DFT results

At the r2SCAN+SOC level, a neutral C vacancy (next to 3 C) in GeSiC3 (space group Cm) (50-atom cell) shows a density of states within about 0.4 eV of the Fermi energy of 0.143 states/eV per atom.
According to r2SCAN+rVV10, Pb-site Al (Al_Pb) (site 2 of 3) in Pb3TiO5 (space group P21) (1 in 12) has a net magnetic moment of the simulation cell (spin only) of 1 μB.
According to WC, P-site Se (Se_P) (site 1 of 2) in AlB3P2As2 (space group P3m1) (1 in 8) has a density of states within about 0.4 eV of the Fermi energy of 0.167 states/eV per atom.
At the HSE03 level, a thin (101)-oriented layer of Mn3N2 (about 11 Å thick, with Cd for the outermost Mn) shows a calculated energy band gap of 0.00 eV.
According to HISS, Y3NiZn2Al3 (space group P-62m) has a calculated energy band gap of 0.00 eV.
According to PBEsol, a neutral Gd vacancy (V_Gd) in GdOs2 (space group P63/mmc) (36-atom cell) has a density of states within about 0.4 eV of the Fermi energy of 0.963 states/eV per atom, a spin polarization near the Fermi level of -0.37 %, a net magnetic moment of the simulation cell (spin only) of 75.39 μB and a largest atomic spin magnetic moment of 6.996 μB.
According to HSE06, S-site Br (Br_S) in Hg2STe (space group I-42d) (1 in 8) (remark: doubtful: the k-mesh, or the interpolation on it, may be too coarse) has an energy of substitution of -0.06 eV.
According to PBEsol, La2SnSe5 (space group Pbam) has a V/N of 24.8 Å3/atom.